DFT results

Calculations on S substituting for O (3-fold site) in LiAlSi2O6 (C222) (1 in 18) with SCAN (remark: doubtful: it includes the strain energy of another functional's geometry) yield a substitution energy of 4.14 eV.
Calculations on the point defect Sb_S in Cu3VS3Se (R3m, No. 160) (1 of 12 replaced) with r2SCAN yield a substitution energy of 2.43 eV.
With PBEsol, we obtain for Pd substituting for Au in Mg2AuAg (Fm-3m) (1 in 16) (remark: doubtful) a substitution energy of -0.12 eV.
With PET-OMat-S (machine-learned potential), we obtain for Pd substituting for Si in β-MoSi2 (P6222) (1 in 18) a substitution energy of 0.63 eV.
With PBEsol, we obtain for the point defect I_Se (next to 1 Ca and 3 Mo) in CaMo6Se8 (R-3, No. 148) (1 of 16 replaced) a substitution energy of 0.69 eV.
With r2SCAN, we obtain for the point defect Fe_Co (3-fold site) in Rb5Co2O4 (P-1, No. 2) (1 of 8 replaced) a substitution energy of -0.49 eV.
Calculations on the point defect La_Y in Mg3Y3RhCuZn (P3, No. 143) (1 of 9 replaced) with r2SCAN+SOC (remark: doubtful: it includes the strain energy of another functional's geometry) yield a substitution energy of 0.17 eV.
With BEEF-vdW, we obtain for V substituting for Ge in chalcopyrite CdGeP2 (I-42d) (1 in 8) (remark: doubtful: it includes the strain energy of another functional's geometry) a substitution energy of 0.12 eV.
Calculations on the point defect Hf_Mg in bridgmanite (magnesium metasilicate) (1 of 8 replaced) with r2SCAN (remark: doubtful: it includes the strain energy of another functional's geometry) yield a substitution energy of 5.73 eV.
Calculations on the point defect P_Sn (next to 2 Si and 2 Sn) in Sn3Ge8Si (Pmm2, No. 25) (1 of 12 replaced) with BEEF-vdW (remark: doubtful: it includes the strain energy of another functional's geometry) yield a substitution energy of -0.05 eV.
With MACE-MPA-0 (machine-learned potential), we obtain for Na substituting for Pb (next to 4 Se and 2 Te) in Pb3SnSe3Te (Amm2) (1 in 12) a substitution energy of -0.91 eV.
With PBEsol, we obtain for the point defect Pb_In (site 2 of 2) in Y3Sc2In2N7 (Imm2, No. 44) (1 of 4 replaced) a substitution energy of 2.20 eV.
Calculations on Li substituting for In in TiAl3-type Pd3In (I4/mmm) (1 in 8) with HSE06 (remark: doubtful) yield a substitution energy of 1.50 eV.
Calculations on the point defect Pb_Si (site 4 of 6) in Sn2Ge2Si3 (Cm, No. 8) (1 of 18 replaced) with r2SCAN+rVV10 (remark: doubtful: it includes the strain energy of another functional's geometry) yield a substitution energy of 0.42 eV.
With PET-MAD-S 1.6 (machine-learned potential), we obtain for W substituting for Ta in TaNb5As2P4 (P1) (1 in 4) a substitution energy of 1.35 eV.
Calculations on a vanadium dopant on a Nb site (next to 7 Mo and 1 Nb) in Nb9Mo7 (Pm-3m, No. 221) (1 of 18 replaced) with PBEsol yield a substitution energy of 0.24 eV.
Calculations on the point defect Sb_Si in Sc4SiTe3 (I4/mmm, No. 139) (1 of 4 replaced) with PBEsol yield a substitution energy of -0.77 eV.
With PET-OMat-S (machine-learned potential), we obtain for the point defect Au_Nb in A15 triniobium aluminide (Pm-3n, No. 223) (1 of 24 replaced) a substitution energy of -0.28 eV.
With OFR2, we obtain for the point defect Cu_Pt in WRhPtNi (I-4m2, No. 119) (1 of 8 replaced) (remark: doubtful: it includes the strain energy of another functional's geometry) a substitution energy of 1.05 eV.
With r2SCAN+rVV10, we obtain for the point defect Nb_Pb in rock-salt lead monotelluride (Fm-3m, No. 225) (1 of 16 replaced) (remark: doubtful) a substitution energy of 1.68 eV.
Calculations on the point defect S_O in Sc3GaO (Pm-3m, No. 221) (1 of 7 replaced) with vdW-DF2 (remark: doubtful: it includes the strain energy of another functional's geometry) yield a substitution energy of 4.37 eV.
Calculations on the point defect Cu_Cd in CdZn2Te3 (Cc, No. 9) (1 of 6 replaced) with r2SCAN+D3(BJ)-ATM (remark: doubtful: it includes the strain energy of another functional's geometry) yield a substitution energy of 1.43 eV.
Calculations on the point defect Hf_In in copper indium ditelluride (I-42d, No. 122) (1 of 8 replaced) with r2SCAN yield a substitution energy of 0.47 eV.
Calculations on Pb substituting for Lu in LiLuC2O6 (R-3) (1 in 4) with PBEsol yield a substitution energy of 7.14 eV.